* copper gallium diselenide (CuGaSe$_{2}$) (I-42m): r2SCAN meta-GGA stiffness matrix element C11 57.98 GPa, stiffness matrix element C12 43.98 GPa, stiffness matrix element C13 13.62 GPa, stiffness matrix element C33 36.99 GPa, stiffness matrix element C44 -0.67 GPa